DFT results

Q: What does LAK on r2SCAN geometries give for an O atom (bonded to 3 In and 1 Zn at 1.93 to 2.28 Å) (the higher in coupling of 2 such) in amorphous indium gallium zinc oxide with an atomic ratio of In:Ga:Zn = 5:1:3 (quenched sample no. 1, free of defects) (remark: such values missed their lab check; a learned potential made the glass)?
A: The ¹⁷O C_Q is 1.86 MHz.

Q: What does HSE06 on r2SCAN geometries give for an O atom (bonded to 3 In; to 4 In without the defect; 3.30 Å from the defect) at an O vacancy holding two H (charge +2; as one H on metal and a hydroxyl; the missing O was bonded to 3 In and 1 Ga; nearest metals In at 2.2 Å, In at 2.2 Å, In at 2.3 Å, Ga at 2.4 Å and In at 3.1 Å) in amorphous indium gallium zinc oxide with an atomic ratio of In:Ga:Zn = 4:1:1 (remark: such values missed their lab check; a learned potential made the glass)?
A: The ¹⁷O C_Q is 3.32 MHz.

Task: estimate the r2SCAN with semicore states result for an O atom (bonded to 3 Ga at 1.84 to 1.96 Å) (the higher in coupling of 2 such) in amorphous Ga-Zn oxide (Ga:Zn = 5:1) (defect-free, quenched sample 2) (remark: such values missed their lab check; a learned potential made the glass).
Answer: ¹⁷O C_Q 5.22 MHz

Task: estimate the r2SCAN meta-GGA result for an O atom (bonded to 2 In, 1 Ga and 1 Zn; to 1 In, 1 Ga and 1 Zn without the defect; 2.81 Å from the defect) at an O vacancy (charge 0; the missing O was bonded to 1 In, 1 Ga and 1 Zn; nearest metals Ga at 1.5 Å, Zn at 1.7 Å, In at 2.4 Å, Zn at 3.2 Å and In at 3.7 Å) in amorphous indium gallium zinc oxide with an atomic ratio of In:Ga:Zn = 5:1:6 (remark: such values missed their lab check; a learned potential made the glass).
Answer: ¹⁷O C_Q -3.45 MHz and EFG asymmetry parameter η 0.83

Q: What does LAK on r2SCAN geometries give for an O atom (bonded to 2 In, 1 Ga and 1 Zn; 3.51 Å from the defect) at an O vacancy (charge 0; the missing O was bonded to 3 In and 1 Zn; nearest metals Zn at 1.7 Å, In at 1.8 Å, In at 2.2 Å, In at 2.6 Å and Zn at 3.5 Å) in amorphous indium gallium zinc oxide with an atomic ratio of In:Ga:Zn = 2:1:1 (remark: such values missed their lab check; a learned potential made the glass)?
A: The ¹⁷O C_Q is 2.18 MHz.

Task: estimate the HSE06 on r2SCAN geometries result for an O atom (bonded to 3 In and 1 Ga; 3.94 Å from the defect) at an O vacancy holding two H (charge +2; as one H on metal and a hydroxyl; the missing O was bonded to 1 In and 2 Ga; nearest metals In at 1.8 Å, Ga at 1.8 Å, Ga at 2.7 Å, Ga at 2.9 Å and Ga at 3.5 Å) in amorphous In-Ga oxide (In:Ga = 3:1) (remark: such values missed their lab check; a learned potential made the glass).
Answer: ¹⁷O C_Q -2.44 MHz

Task: estimate the HSE06 on r2SCAN geometries result for an O atom (bonded to 1 Ga and 2 Zn; to 1 In, 1 Ga and 2 Zn without the defect; 3.36 Å from the defect) at an O vacancy (charge +2; the missing O was bonded to 1 In, 1 Ga and 1 Zn; nearest metals In at 2.2 Å, Ga at 2.4 Å, Zn at 2.7 Å, Zn at 2.8 Å and In at 3.2 Å) in non-crystalline InGaZnO4 (remark: such values missed their lab check; a learned potential made the glass).
Answer: ¹⁷O C_Q 5.42 MHz

Q: What does LAK on r2SCAN geometries give for an O atom (bonded to 1 In and 2 Ga; to 1 In and 3 Ga without the defect; 2.58 Å from the defect) at an O vacancy holding two H (charge +2; as one H on metal and a hydroxyl; the missing O was bonded to 1 In and 2 Ga; nearest metals Ga at 1.8 Å, Ga at 1.9 Å, In at 2.4 Å, Ga at 3.4 Å and In at 3.8 Å) in amorphous In-Ga-O with In:Ga = 1:1 (remark: such values missed their lab check; a learned potential made the glass)?
A: The ¹⁷O C_Q is 3.66 MHz.